Simulation summary

With PBE0, we obtain for BaSr7Ac8Ga8Ti8O48 [F-43m] a theoretical VBM–CBM gap of 5.6 eV.
With r2SCAN meta-GGA, we obtain for ordered Mg$_{0.5}$Zn$_{0.5}$SiN$_{2}$ [P2$_{1}$, No. 4] (temperature: 300, grain: 20) a κ$_{L}$ along the highest-κ direction at 300 K (r2SCAN, BTE) of 40.21 W/m-K, a Tr(κ$_{L}$)/3 of the isotopically pure material at 300 K (BTE, r2SCAN functional) of 39.36 W/m-K, a four-phonon contribution to the total scattering rate of heat-carrying phonons at 300 K (BTE, r2SCAN) of 2.5 %, a phonon mean free path at 50% cumulative lattice thermal conductivity at 300 K (BTE, r2SCAN) of 424.5 nm, a lattice thermal conductivity κ$_{a}$ at 300 K from r2SCAN BTE calculations of 38.00 W/m-K and a b-axis lattice thermal conductivity at 300 K from the Boltzmann transport equation with r2SCAN of 40.21 W/m-K.
With r2SCAN meta-GGA, we obtain for Ag$_{6}$Mg$_{3}$Ge$_{4}$O$_{12}$ [C2/m, No. 12] a density of 6.64 g/cm³, an E$_{compound}$ − E$_{competing}$ phases of 37 meV atom⁻¹, a crystal binding energy relative to isolated atoms of 4.49 eV per atom and a D(E$_{F}$) of 0.03 per eV per atom.
With r2SCAN meta-GGA, we obtain for IrBe [P-6m2] a theoretical VBM–CBM gap of 0.0 eV.
Calculations on HgAsP [P4$_{1}$2$_{1}$2, No. 92] (temperature: 600, bands: hse06, carriers: electrons, doping: 19) with AMSET without the carriers' screening of phonons (r2SCAN's bands fitted to HSE06's, with spin-orbit coupling) yield an n-type Seebeck coefficient S (10¹⁹ cm⁻³, 600 K, AMSET) of -220 μV/K.
Calculations on HfTi$_{3}$N [Pmn2$_{1}$, No. 31] with r2SCAN meta-GGA yield a magnetic moment of 0.0 μB per atom.
With r2SCAN meta-GGA, we obtain for CsAlS2 [C2/c] (temperature: 300) a c-axis lattice thermal conductivity at 300 K from the Boltzmann transport equation with r2SCAN of 6.56 W/m-K.
With r2SCAN+D4, we obtain for MoO(SO$_{4}$) [P4/n, No. 85] a largest atomic magnetic moment of 1.22 μB, a volume magnetization μ$_{0M}$ of 0.00 T and an E(lowest non-FM order) − E(FM) of -13 meV per magnetic atom.
With HSE06+D3, we obtain for WMo$_{2}$Se$_{2}$S$_{4}$ [P3m1, No. 156] a theoretical VBM–CBM gap of 1.1 eV.
With r2SCAN+rVV10, from the optical spectrum, we obtain for DyMg$_{2}$S$_{3}$ [P$\bar{3}$m1, No. 164] an intraband plasma energy ħω_p of 3.56 eV.
With r2SCAN+rVV10, we obtain for a C$_{5}$H$_{8}$ON$_{2}$F$_{4}$(11$\bar{2}$) slab [C2/c, No. 15] a surface energy of 0.2 J m-2.
With r2SCAN+rVV10, we obtain for P$_{4}$Se$_{3}$ (tetraphosphorus triselenide) [P2$_{1}$/m, No. 11] a modulus of rigidity (G) of 7 GPa and a tensile modulus of 16 GPa.
With r2SCAN+rVV10, we obtain for ordered Ga$_{0.25}$Al$_{0.75}$As [Pmn2$_{1}$, No. 31] a density of 4.12 g/cm³, an E$_{compound}$ − E$_{competing}$ phases of 11 meV atom⁻¹ and a crystal binding energy relative to isolated atoms of 3.87 eV per atom.
Calculations on MnCo$_{2}$B$_{4}$ [Immm, No. 71] with r2SCAN meta-GGA yield a density of 6.69 g/cm³, a crystal binding energy relative to isolated atoms of 5.63 eV per atom and a D(E$_{F}$) of 0.301 per eV per atom.
Calculations on Cu$_{7}$Ag [Pmmm, No. 47] with r2SCAN meta-GGA yield a ΔH$_{f}$ of 0.1 eV per atom.
Calculations on a CdGe$_{8}$S(10$\bar{1}$1) slab [R3m, No. 160] with r2SCAN meta-GGA yield a surface energy of 0.9 J m-2.